Computed values

Mg3SnV16O36 in I4
functional: r2SCAN+U
mass per unit volume: 4.03 g/cm3
energy relative to the most stable decomposition products: 78 meV per atom

NbWB in Cmcm
functional: r²SCAN
mass per unit volume: 12.34 g/cm3
energy relative to the most stable decomposition products: 19 meV per atom
crystal binding energy relative to isolated atoms: 7.41 eV/atom
DOS at E_F: 0.30 per eV per atom

Pt11GaGe24 in P2/m
functional: r²SCAN
mass per unit volume: 10.19 g/cm3
energy relative to the most stable decomposition products: 47 meV per atom
crystal binding energy relative to isolated atoms: 4.68 eV/atom
DOS at E_F: 0.32 per eV per atom

Mg3ZnN in Pm-3m
functional: r²SCAN
mass per unit volume: 3.30 g/cm3
energy relative to the most stable decomposition products: 132 meV per atom
crystal binding energy relative to isolated atoms: 2.66 eV/atom
DOS at E_F: 0.32 per eV per atom

L21 CuAuZn2
functional: GGA-PBEsol
mass per unit volume: 11.66 g/cm3
energy relative to the most stable decomposition products: 19 meV per atom
DOS at E_F: 0.24 per eV per atom

Hg15Cd16NiO16Se16 in P1
functional: r²SCAN
mass per unit volume: 7.79 g/cm3
energy relative to the most stable decomposition products: 136 meV per atom
crystal binding energy relative to isolated atoms: 2.43 eV/atom

Ba3Ir(CN)3 in P6_3/m
functional: r²SCAN
mass per unit volume: 5.26 g/cm3
energy relative to the most stable decomposition products: -127 meV per atom
crystal binding energy relative to isolated atoms: 5.83 eV/atom

V5S4 in I4/m
functional: r²SCAN
mass per unit volume: 4.77 g/cm3
energy relative to the most stable decomposition products: 96 meV per atom
crystal binding energy relative to isolated atoms: 4.99 eV/atom
DOS at E_F: 0.29 per eV per atom